Calculated properties

* Cd2GeS4 (space group I-42m): DFT-r2SCAN magnetization M 0.00 μB/atom
* ZnWN2 (space group P63/mmc): DFT-HSE06 theoretical band-gap energy 0.96 eV
* InGe2SbTe5 (space group P3m1): r2SCAN+rVV10 magnetization M 0.00 μB/atom
* Bi2Ge2Se5 (space group P-3m1): HSEsol theoretical band-gap energy 0.74 eV